{"compound": "step in which adsorbed IrF6 and adsorbed B react to give adsorbed IrF5 and adsorbed BF on Ir(211)", "method": "r2SCAN+rVV10//rev-vdW-DF2", "remark": "the same calculation in rev-vdW-DF2 missed its lab check", "Ea relative to separately adsorbed reactants [eV]": 1.04}
{"compound": "elementary step MoF6* + SiI3* → MoF5* + SiFI3* on Si-terminated Mo3Si(110)", "method": "rev-vdW-DF2", "remark": "this method missed its lab check; further bonds break past the saddle", "Ea relative to separately adsorbed reactants [eV]": 1.39}
{"compound": "the reaction SiH4* + F* → SiH3* + HF* on Ru/Si-terminated CsCl-type RuSi(110)", "method": "r2SCAN+rVV10//rev-vdW-DF2", "remark": "the same calculation in rev-vdW-DF2 missed its lab check", "Ea relative to separately adsorbed reactants [eV]": 1.35}
{"compound": "the reaction Mo(PhEt)2* + O* → Mo(PhEt)* + cyclo[C(CH2CH3)(O)CHCHCHCHCH]* on Mo(110) precovered with 4.6 O per nm²", "system": "1.75 nm² cell, PhEt: ethylbenzene", "method": "r2SCAN+rVV10//rev-vdW-DF2", "remark": "the same calculation in rev-vdW-DF2 missed its lab check on clean surfaces' barriers; only an estimate, as no saddle converged", "Ea relative to separately adsorbed reactants [eV]": 1.28}
{"compound": "Langmuir–Hinshelwood step Al(CH3)(a) + H(a) → Al(a) + CH4(a) on the (10-15) face of Ru", "method": "optB88-vdW//rev-vdW-DF2", "remark": "the same calculation in rev-vdW-DF2 missed its lab check", "Ea relative to separately adsorbed reactants [eV]": 1.40}
{"compound": "HI_ads + O_ads -> OH_ads + I_ads on Al3Sc(111) (mixed Al/Sc-terminated)", "method": "optB88-vdW//rev-vdW-DF2", "remark": "the same calculation in rev-vdW-DF2 missed its lab check", "Ea relative to separately adsorbed reactants [eV]": 0.20}
{"compound": "reaction Rh(acac)* + O* → Rh(CH3C(O)CHC(CH2)O)* + OH* on Rh(111)", "system": "acac: acetylacetonate", "method": "rev-vdW-DF2", "remark": "this method missed its lab check; the barrier may be too low, as DFT didn't follow the whole path", "Ea relative to separately adsorbed reactants [eV]": 1.00}
{"compound": "reaction of TiCl4* with H* to form TiCl3* and HCl* on Si-terminated C49-TiSi2(021) (cell with a < c < b)", "method": "RPBE//rev-vdW-DF2", "remark": "the path may rise further; only an estimate, as no saddle converged; the top lies below the separated reactants or products", "Ea relative to separately adsorbed reactants [eV]": 0.65}
{"compound": "*AlH3Cl + *RhCl2 → *AlH2Cl + *RhHCl2 on the mixed Al/Rh-terminated RhAl(110) surface", "method": "r2SCAN+rVV10//rev-vdW-DF2", "remark": "the same calculation in rev-vdW-DF2 missed its lab check; only an estimate, as no saddle converged; further bonds break past the saddle", "Ea relative to separately adsorbed reactants [eV]": 0.75}
{"compound": "surface step MoBr* + H* → Mo* + HBr* over Si-terminated MoSi2(112) (tetragonal phase)", "method": "optB88-vdW//rev-vdW-DF2", "remark": "the same calculation in rev-vdW-DF2 missed its lab check", "Ea relative to separately adsorbed reactants [eV]": 2.67}
{"compound": "reaction NH3* + O* → NH2* + OH* on Ni/Si-terminated NiSi(010) (axes b < a < c)", "method": "RPBE//rev-vdW-DF2", "Ea relative to separately adsorbed reactants [eV]": 0.49}
{"compound": "step in which adsorbed CHCHCHCHCH and adsorbed O react to give adsorbed CHCHCCHCH and adsorbed OH on Ni(111)", "method": "r2SCAN+rVV10//rev-vdW-DF2", "remark": "the same calculation in rev-vdW-DF2 missed its lab check", "Ea relative to separately adsorbed reactants [eV]": 1.03}
{"compound": "the reaction HCl* + O* → OH* + Cl* on Si-terminated MnP-type RhSi(011) (axes b < a < c)", "method": "RPBE//rev-vdW-DF2", "Ea relative to separately adsorbed reactants [eV]": 0.05}
{"compound": "TaI5* + H* → TaI4* + HI* on Si-terminated TaSi2(10-12)", "method": "rev-vdW-DF2", "remark": "this method missed its lab check; the barrier may be far too high, as the path may not begin at the reactant's lowest pose; only an estimate, as no saddle converged", "Ea relative to separately adsorbed reactants [eV]": 2.38}
{"compound": "the reaction Ti(N(CH3)2)2(C2H5)Cl* + H* → Ti(N(CH3)2)2Cl* + C2H6* on Al-terminated γ-TiAl(110)", "method": "RPBE//rev-vdW-DF2", "Ea relative to separately adsorbed reactants [eV]": 0.92}
{"compound": "the reaction HI* + O* → OH* + I* on Si-terminated tetragonal WSi2(112)", "method": "RPBE//rev-vdW-DF2", "remark": "the surface itself rearranges", "Ea relative to separately adsorbed reactants [eV]": 0.10}
{"compound": "reaction AlF* + H* → Al* + HF* on Al/Co-terminated CoAl(110)", "method": "r2SCAN+rVV10//rev-vdW-DF2", "remark": "the same calculation in rev-vdW-DF2 missed its lab check; the slab's lower magnetic state isn't used", "Ea relative to separately adsorbed reactants [eV]": 2.99}
{"compound": "reaction TaNCl* + H* → TaN* + HCl* on N-terminated ε-TaN(10-11)", "method": "rev-vdW-DF2", "remark": "this method missed its lab check; only an estimate, as no saddle converged; a reactant or product has no intact minimum", "Ea relative to separately adsorbed reactants [eV]": 3.52}
{"compound": "reaction Ni(acac)* + H* → Ni* + Hacac* on Si-terminated NiSi2(111)", "system": "Hacac: acetylacetone (enol), acac: acetylacetonate", "method": "RPBE//rev-vdW-DF2", "remark": "the barrier may be far too high, as the path may not begin at the reactant's lowest pose; only an estimate, as no saddle converged", "Ea relative to separately adsorbed reactants [eV]": 1.22}